Calculated properties

1. ScAlN$_2$(11$\bar{2}$0) surface (R3m), 11.5 Å film: DFT-r2SCAN surface energy 1.49 J/m²
2. Ge$_2$RhVTe$_6$ (R3): PBE+D3(BJ) net moment 0.22 μB per atom
3. LiGaSe$_2$(11$\bar{2}$0) surface (R3m), 4.1 Å film: DFT-PBEsol ionization potential 6.30 eV
4. Cd$_3$ZnS$_4$ (Amm2): DFT-HSE06 calculated band gap 2.33 eV
5. BiScSTe$_2$ (R3m): PBE+D3(BJ) (remark: doubtful: the gap is so narrow that the bands may be inverted) hole mass (harmonic mean over directions) 0.130 m_e
6. HfTaNbC3 (P3m1), neutral Hf vacancy, 24-atom cell, from the pure elements: DFT-r2SCAN defect formation energy 6.47 eV
7. ScInN$_2$(11$\bar{2}$0) surface (R$\bar{3}$m), 14.8 Å film: PET-OMAD-S (machine-learned potential) surface energy 2.14 J/m²
8. GeSi$_2$O$_6$ (C2), neutral vacancy on the O sublattice (V$_{O}$) (site 1 of 3), 36-atom cell: HSE06@PBE calculated widest gap near the Fermi level 6.150 eV, calculated gap between filled and empty levels 6.150 eV
9. Si3CGe2 (I-4m2): DFT-PBE density of states within about 0.4 eV of the Fermi level 0.124 states/eV per atom
10. Sb$_2$Se$_3$ (Pnma), 2D form, 3 layers: HSE06@PBE calculated smallest direct gap 1.336 eV [experiment: bulk Sb2Se3 (orthorhombic, Pnma): smallest direct gap 1.17 eV (298 K)]
11. Mg$_2$Cu$_3$Zn (R$\bar{3}$m), neutral vacancy on the Zn sublattice (V$_{Zn}$), 24-atom cell, from the pure elements: PBE+D3(BJ) (remark: doubtful: it includes the strain energy of another functional's geometry) defect formation energy 1.65 eV
12. Ag10P2S8ICl3 (Cm): MACE-MPA-0 (machine-learned potential) volume 23.1 Å³ per atom
13. α-SnS (Pnma), (110) surface, 9.5 Å film: DFT-PBE mean distance to the nearest neighbour 2.556 Å, distance between the film's outermost nuclei 8.193 Å, shortest distance between two atoms 2.460 Å
14. Fe$_3$Co$_2$Ni (P$\bar{3}$m1): SevenNet-l3i5 (machine-learned potential) lowest optical phonon at the zone centre (negative if imaginary) -102.9 cm⁻¹
15. FeCo$_4$ (I4/mmm): MACE-MPA-0 (machine-learned potential) energy of formation 0.03 eV per atom
16. WMoSTe$_3$ (Pmc2$_1$): rev-vdW-DF2 hole mass (harmonic mean over directions) 1.663 m_e